Computed values

Mg2CuGaSe4 in I-42m, S substituting for Se, 1 in 20; PET-OMat-S (machine-learned potential); substitution energy E_sub -0.24 eV